Computed values

At the transition-state theory on optB88-vdW//r2SCAN+rVV10 level, MoO2Cl2 adsorbed on a full inhibitor layer of pyrrole (bound by pyrrole → C4H4N* + ½ H2; 3.9 per nm²), less one molecule per cell, on clean (100) surface of TiN (1.78 nm² cell) (remark: not checked against measurements; with estimated vibrations) shows a Arrhenius activation energy of molecular desorption (400 °C) of 3.25 eV, a log10 of the rate constant of molecular desorption in s⁻¹ (250 °C) of -12.2, a log10 of the rate constant of molecular desorption in s⁻¹ (400 °C) of -5.2 and a log10 of the rate constant of molecular desorption in s⁻¹ (550 °C) of -0.8.
According to rev-vdW-DF2//r2SCAN+rVV10, the reaction O-H* + HfCl4 → O-HfCl3* + HCl at a full inhibitor layer of (dimethylamino)trimethylsilane (bound by SiMe3(NMe2) + H* → SiC3H9* + C2H7N; 3.1 per nm²) on hydroxylated monoclinic HfO2(-111), with 2.3 terminal OH and 2.3 bridging OH per nm² (1.31 nm² cell) (remark: not checked against measurements; other bonds change too) has a reaction energy (from the separated reactants to the separated products) of 0.73 eV.
At the transition-state theory on rev-vdW-DF2//r2SCAN+rVV10 level, the reaction HfCl4 → HfCl3* + Cl* at a full inhibitor layer of benzoic acid (bound by PhCOOH → C7H5O2* + ½ H2; 2.0 per nm²), less one molecule per cell, on W (110), bare (1.48 nm² cell, gas at 10 Pa) (remark: not checked against measurements; with estimated vibrations) shows a log10 of the rate constant of the reaction from the adsorbed state in s⁻¹ (250 °C) of 9.0.
At the transition-state theory on optB88-vdW//r2SCAN+rVV10 level, the reaction Ru(C6H6)(chd) → Ru(chd)* + C6H6* (Ru(C6H6)(chd) = (benzene)(1,3-cyclohexadiene)ruthenium) at a full inhibitor layer of bis(dimethylamino)dimethylsilane (bound by SiMe2(NMe2)2 → SiC6H17N2* + ½ H2; 1.9 per nm²) on bare Ru(0001) (1.57 nm² cell, gas at 10 Pa) (remark: not checked against measurements; from a constrained structure, not a true saddle; the inhibitors move aside, over an unknown barrier; the top may be a constrained point on the way into the layer; with estimated vibrations) shows a log10 of the rate constant of the reaction from the adsorbed state in s⁻¹ (250 °C) of -0.2.
At the r2SCAN+rVV10 level, the reaction Co(CO)3(NO) → Co(CO)2(NO)* + CO at a full inhibitor layer of (dimethylamino)trimethylsilane (bound by SiMe3(NMe2) + H* → SiC3H9* + C2H7N; 2.8 per nm²), less one molecule per cell, on amorphous SiO2 with 4.1 OH per nm² (1.45 nm² cell) (remark: not checked against measurements; one patch of a glass that a learned potential made; the slab has a lower form) shows a reaction energy (from the separated reactants to the adsorbed products) of 0.91 eV and a reaction energy (from the separated reactants to the separated products) of 1.02 eV.
At the transition-state theory on rev-vdW-DF2//r2SCAN+rVV10 level, (cyclopentadienyl)tris(dimethylamido)hafnium adsorbed on Cu (100), bare (1.01 nm² cell, gas at 10 Pa) (remark: this method missed its lab check on desorption; crowded by its periodic images; the adsorbed molecule has a nearly broken bond) shows a log10 of the equilibrium fractional coverage by the intact molecule, ignoring reactions (250 °C) of -3.9.